DFT results

rhombohedral Cu₃Cr₄S₈ (No. 160) by r2SCAN => density of states at the Fermi energy 0.35 per eV per atom
IrPdIn2 (P4/mmm) by r2SCAN => density of states at the Fermi energy 0.22 per eV per atom
MgPdZn2 (Pmmn) by r2SCAN => density of states at the Fermi energy 0.29 per eV per atom
CaLa4Mg2 (R-3m) by r2SCAN => density of states at the Fermi energy 1.15 per eV per atom
monoclinic Ag₂GaS₃ (No. 9) by r2SCAN => density of states at the Fermi energy 0.62 per eV per atom
monoclinic Ag₂NbF₈ (No. 12) by r²SCAN+rVV10 => density of states at the Fermi energy 0.11 per eV per atom
tetragonal CoPt₃ (No. 123) by r2SCAN => density of states at the Fermi energy 0.77 per eV per atom
tetragonal LaSc₄Ga₅ (No. 123) by r2SCAN => density of states at the Fermi energy 0.42 per eV per atom
tetragonal Mg₄IrPt₃ (No. 123) by r2SCAN => density of states at the Fermi energy 0.30 per eV per atom
tetragonal ScMg₁₂ (No. 139) by r2SCAN => density of states at the Fermi energy 0.42 per eV per atom
ScNi2Ge2 (P4/nmm) by r2SCAN => density of states at the Fermi energy 0.56 per eV per atom
orthorhombic MoMnP (No. 62) by r2SCAN => density of states at the Fermi energy 0.45 per eV per atom
orthorhombic CaPd₂Au₁₀ (No. 69) by r2SCAN => density of states at the Fermi energy 0.29 per eV per atom
tetragonal Zr₂Ti₅Co₂Zn (No. 127) by r2SCAN => density of states at the Fermi energy 1.06 per eV per atom
monoclinic Sr₃Au₈Ga₃ (No. 12) by r2SCAN => density of states at the Fermi energy 0.39 per eV per atom
Ti4RhGa3 (P4/mmm) by r2SCAN => density of states at the Fermi energy 0.82 per eV per atom